First-principles data

Compound; Space group; Case; Theory; Remark; Result
NiCaBa; P21/m; -2% strain applied along the [100] axis; SevenNet-0 (machine-learned potential); doubtful: it relaxed to a cell whose proportions differ from the given one's by over 8%; lowest optical phonon at the zone centre (negative if imaginary) -65.84 cm⁻¹
CdMgRb2As2; P-4m2; -; r2SCAN meta-GGA; -; "lowest optical phonon at the zone centre (negative if imaginary) 68.67 cm⁻¹; mean lattice thermal conductivity at 300 K 2.431 W/(m K); lattice thermal conductivity across the c axis at 300 K 3.130 W/(m K); lattice thermal conductivity along the c axis at 300 K 1.034 W/(m K); mean lattice thermal conductivity at 300 K with a single isotope of each element 2.449 W/(m K)"
Cd2Hg2Se3Te; Pm; (100) biaxial strain, ε = +0.75%; Stillinger-Weber (force field); -; lowest optical phonon at the zone centre (negative if imaginary) 51.18 cm⁻¹
Mo3TaSe7Te; P3m1; at a pressure of 4.5 GPa; rVV10; -; lowest optical phonon at the zone centre (negative if imaginary) 21.60 cm⁻¹
Ga2LiNaTe4; I-4; -; PET-OMAD-S+D3(BJ) (machine-learned potential); -; lowest optical phonon at the zone centre (negative if imaginary) 17.45 cm⁻¹
Ag2SiS3; Cc; -1% uniaxial strain along [010]; r2SCAN meta-GGA; -; "lowest optical phonon at the zone centre (negative if imaginary) 23.85 cm⁻¹; mean electronic relative permittivity 6.247; long-wavelength refractive index (mean over directions) 2.499"
Co2MnMg; P4/mmm; (001) biaxial strain, ε = -0.75%; r2SCAN meta-GGA; -; lowest optical phonon at the zone centre (negative if imaginary) 193.4 cm⁻¹
In7PAs6; R3m; at 2 GPa; GGA-PBEsol; -; lowest optical phonon at the zone centre (negative if imaginary) 24.20 cm⁻¹
PdSb2; Pnnm; +1.2% uniaxial strain along [010]; HSE06 hybrid DFT; -; lowest optical phonon at the zone centre (negative if imaginary) 70.82 cm⁻¹
GeSi5; C2/m; constrained to the SnSi5 lattice; r2SCAN meta-GGA; -; lowest optical phonon at the zone centre (negative if imaginary) 97.10 cm⁻¹
Ca3SeC3; Cmmm; +1% strain applied along the [010] axis; HSE06 hybrid DFT; -; lowest optical phonon at the zone centre (negative if imaginary) 56.43 cm⁻¹
Al4ScY; F-43m; -; N12; -; lowest optical phonon at the zone centre (negative if imaginary) 190.7 cm⁻¹